Calculated properties

Task: estimate the r2SCAN on HSE06 geometries result for a substitutional Ge atom complexed with the Si self-interstitial in silicon (charge +1, spin 1/2, about Cs symmetry, nucleus: Si with 4 Si at 2.35 to 2.46 Å and 1 Ge at 2.43 Å, 2.42 Å from the atom with the most spin) (remark: this charge is never the stable one).
Answer: net spin within the atom's Voronoi cell 0.038 electrons